DFT results

DFT-r2SCAN gives the (131) surface plane of Mn2CoB2 (Cmmm) a surface energy of 2.71 J/m². DFT-r2SCAN predicts that the (331) surface plane of spinel MgFe2O4 (remark: may be polar) has a surface energy of 1.44 J/m². r2SCAN+rVV10 gives the (11-26) surface of Na3HgF6 (R3) a surface energy of 0.43 J/m². r2SCAN+rVV10 predicts that the (221) surface of Cs2NaAsBr6 (Fm-3m) has a surface energy of 0.30 J/m².